First-principles data

MoSnS2Te2, two-dimensional crystal by PBE+rVV10L (remark: doubtful) -> electron work function 4.7 eV